{"compound": "Pt7Ag5", "space_group": "C2/m", "system": "(001) surface, 13.7 Å film", "method": "DFT-HSE06", "density of states within about 0.2 eV of the Fermi level [states/eV per atom]": 0.419}
{"compound": "wurtzite ZnO", "space_group": "P63mc", "system": "Te substituting for O, 1 in 24", "method": "DFT-r2SCAN", "lattice constant a [Å]": 3.273, "lattice constant c [Å]": 5.286, "mean distance from the doped site to its 4 nearest neighbours [Å]": 2.489, "change in volume per atom [%]": 3.813}
{"compound": "GaSi3C3N", "space_group": "Pm", "system": "neutral vacancy on the carbon sublattice (V_{C}) (site 3 of 3), 32-atom cell, from the pure elements", "method": "optB86b-vdW", "remark": "doubtful: it includes the strain energy of another functional's geometry", "formation energy [eV]": 4.7}
{"compound": "CaPS3", "space_group": "C2/m", "method": "MS-B86bl", "median energy of the optical transitions [eV]": 6.857}
{"compound": "PtS", "space_group": "P42/m", "system": "Sb substituting for Pt (site 2 of 3), 1 in 16", "method": "DFT-HSE06", "remark": "doubtful: it includes the strain energy of another functional's geometry", "substitution energy [eV]": 2.0}
{"compound": "BaYAg2", "space_group": "P4/mmm", "system": "(110) surface, 5.3 Å film", "method": "DFT (LDA)", "calculated band gap [eV]": 0.0}
{"compound": "In3Ga5Al2As2Sb8", "space_group": "Pm", "method": "PET-OMat-S+D3(BJ) (machine-learned potential)", "bulk modulus [GPa]": 49}
{"compound": "In3Te4", "space_group": "R-3m", "system": "substitutional cobalt on the indium site (Co_{In}) (site 1 of 2), 1 in 12", "method": "optPBE-vdW", "remark": "doubtful", "substitution energy [eV]": 1.0}
{"compound": "Ca3RhGa3Ge2", "space_group": "P-62m", "system": "neutral vacancy on the gallium sublattice (V_{Ga}), 27-atom cell", "method": "DFT-HSE06", "density of states within about 0.4 eV of the Fermi level [states/eV per atom]": 0.355}
{"compound": "(010) Y3Ni2Si2 surface", "space_group": "Immm", "system": "8.1 Å film", "method": "optPBE-vdW", "density of states within about 0.2 eV of the Fermi level [states/eV per atom]": 0.975}
{"compound": "(10-10) MgZnSSe surface", "space_group": "P63mc", "system": "3.5 Å film", "method": "N12-SX", "electron affinity [eV]": 2.5}
{"compound": "(10-10) V3W3Ge2 surface", "space_group": "R32", "system": "9.8 Å film", "method": "DFT-r2SCAN", "density of states within about 0.2 eV of the Fermi level [states/eV per atom]": 0.731}